DFT results

h-BN (space group P63/mmc), B on N's site next to C on N's site | HSE06 (remark: B_N–C_N(-3) may not be converged) | (2-/3-) charge transition level above the VBM 5.27 eV | (2-/3-) charge transition level below the CBM 0.28 eV
cubic F10KY3, barium replacing potassium (Ba_K) | HSE06 (remark: further charges may be stable) | (+/-) charge transition level above the VBM 8.15 eV | (+/-) charge transition level below the CBM 1.01 eV
InAlN2 (space group Pna21), Si on Al's site | r²SCAN with HSE06 band edges | (+/0) charge transition level above the VBM 2.75 eV | (+/0) charge transition level below the CBM 0.03 eV
beta-Ga2O3, beryllium–carbon defect pair (Be_Ga–C_O) | HSE06 | (3+/+) charge transition level above the VBM 2.94 eV | (3+/+) charge transition level below the CBM 1.24 eV | (+/-) charge transition level above the VBM 3.20 eV | (+/-) charge transition level below the CBM 0.99 eV | (-/2-) charge transition level above the VBM 4.14 eV | (-/2-) charge transition level below the CBM 0.04 eV
post-titanite CaGe2O5, calcium on the germanium site (Ca_Ge), site multiplicity 4, Wyckoff letter h, frac. coords 0.11 0.65 0.5 | r²SCAN with HSE06 band edges (remark: further charges may be stable) | (-/2-) charge transition level above the VBM 2.51 eV | (-/2-) charge transition level below the CBM 2.37 eV
Mg2(BO3)F (space group Pnma), Be on B's site | HSE06 | (0/-) charge transition level above the VBM 1.74 eV | (0/-) charge transition level below the CBM 4.80 eV
F5KLiY (space group P2_1/c, monoclinic), zirconium replacing yttrium (Zr_Y) | DD-RSH-CAM | (+/0) charge transition level above the VBM 10.13 eV | (+/0) charge transition level below the CBM 3.56 eV | (0/-) charge transition level above the VBM 12.91 eV | (0/-) charge transition level below the CBM 0.77 eV
C2H5NaO6P2Zn (space group P2_1/c, monoclinic), fluorine replacing oxygen (F_O), 4e site (0.38, 0.54, 0.08) | r²SCAN+rVV10 with HSE06 band edges | (+/-) charge transition level above the VBM 3.74 eV | (+/-) charge transition level below the CBM 2.84 eV
HfO2 (space group Pca21), Si on O's site, site 4a at 0.13 0.43 0.36 | HSE06 (remark: further charges may be stable) | (4+/2+) charge transition level above the VBM 3.42 eV | (4+/2+) charge transition level below the CBM 2.66 eV | (2+/0) charge transition level above the VBM 3.99 eV | (2+/0) charge transition level below the CBM 2.09 eV | (0/2-) charge transition level above the VBM 4.68 eV | (0/2-) charge transition level below the CBM 1.40 eV
AlN, silicon–vacancy defect pair (Si_Al–V_N) | HSE06 | (-/3-) charge transition level above the VBM 5.18 eV | (-/3-) charge transition level below the CBM 0.42 eV
Hf2N2O (space group I4/mmm, tetragonal), silicon replacing nitrogen (Si_N) | HSE06 | (3+/2+) charge transition level above the VBM 1.45 eV | (3+/2+) charge transition level below the CBM 1.57 eV | (2+/+) charge transition level above the VBM 2.52 eV | (2+/+) charge transition level below the CBM 0.51 eV
ordered Sc0.25Al0.75N (space group Cm, monoclinic), magnesium replacing scandium (Mg_Sc) | DD-RSH-CAM | (+/0) charge transition level above the VBM 0.43 eV | (+/0) charge transition level below the CBM 5.21 eV | (0/-) charge transition level above the VBM 1.50 eV | (0/-) charge transition level below the CBM 4.14 eV
CdS (space group P6_3mc, hexagonal), chlorine replacing sulfur (Cl_S), 2b site (1/3, 2/3, 0.44) | r²SCAN+rVV10 with HSE06 band edges | (+/0) charge transition level above the VBM 2.15 eV | (+/0) charge transition level below the CBM 0.03 eV
monoclinic O6Sr2WZn, lithium replacing strontium (Li_Sr) | DD-RSH-CAM (remark: The perfect crystal gains by a distortion that a defect or a carrier set off in another calculation, so it is probably unstable at 0 K, and these numbers are for the undistorted form) | (+/-) charge transition level above the VBM 1.91 eV | (+/-) charge transition level below the CBM 3.93 eV
scheelite-type O4TaY, tantalum self-interstitial (Ta_i) | r²SCAN with HSE06 band edges (remark: further charges may be stable) | (+/0) charge transition level above the VBM 4.70 eV | (+/0) charge transition level below the CBM 1.36 eV | (0/-) charge transition level above the VBM 4.94 eV | (0/-) charge transition level below the CBM 1.11 eV
Se8Sn2Zr3 (space group C2/m, monoclinic), aluminum replacing zirconium (Al_Zr), Wyckoff position 2a (0, 0, 0) | HSE06 | (0/-) charge transition level above the VBM 0.00 eV | (0/-) charge transition level below the CBM 0.90 eV
ordered Mg0.25Cd0.5Zn0.25O (space group Imma, orthorhombic), nitrogen replacing oxygen (N_O), Wyckoff 8i, at 0.23 0.25 0.49 in direct coordinates | HSE06 | (+/0) charge transition level above the VBM 0.57 eV | (+/0) charge transition level below the CBM 1.35 eV | (0/-) charge transition level above the VBM 1.02 eV | (0/-) charge transition level below the CBM 0.90 eV
Sr4Nb2O9 (space group P63/m), interstitial H | r²SCAN with HSE06 band edges | (+/-) charge transition level above the VBM 3.67 eV | (+/-) charge transition level below the CBM 1.75 eV
ordered AgIn0.5Ga0.5O2 (space group P-3m1, trigonal), silicon replacing gallium (Si_Ga) | HSE06 | (+/0) charge transition level above the VBM 1.70 eV | (+/0) charge transition level below the CBM 0.05 eV
C (space group Fd-3m, cubic), interstitial sodium atom (Na_i) | DD-RSH-CAM (remark: further charges may be stable) | (+/0) charge transition level above the VBM 4.08 eV | (+/0) charge transition level below the CBM 1.50 eV
MgSnN2 (space group I-42d), Mg on Sn's site | HSE06 (remark: further charges may be stable) | (0/-) charge transition level above the VBM 0.70 eV | (0/-) charge transition level below the CBM 1.48 eV | (-/2-) charge transition level above the VBM 1.30 eV | (-/2-) charge transition level below the CBM 0.88 eV
HfS3 (space group Cmcm, orthorhombic), arsenic replacing sulfur (As_S), 8g site at (0.2, 0.91, 0.25) | DD-RSH-CAM | (3+/2+) charge transition level above the VBM 0.32 eV | (3+/2+) charge transition level below the CBM 1.78 eV | (2+/+) charge transition level above the VBM 0.54 eV | (2+/+) charge transition level below the CBM 1.56 eV | (+/0) charge transition level above the VBM 1.05 eV | (+/0) charge transition level below the CBM 1.05 eV
CaAlTaO5 (space group C2/c), Al on Ta's site | r²SCAN with HSE06 band edges | (-/2-) charge transition level above the VBM 1.98 eV | (-/2-) charge transition level below the CBM 3.56 eV
FNa5O16Pr4Si4 (space group I-4, tetragonal), fluorine on the oxygen site (F_O), 8g site at (0.2, 0.77, 0.05) | HSE06 (remark: 4f levels left out) | (+/-) charge transition level above the VBM 5.06 eV | (+/-) charge transition level below the CBM 1.18 eV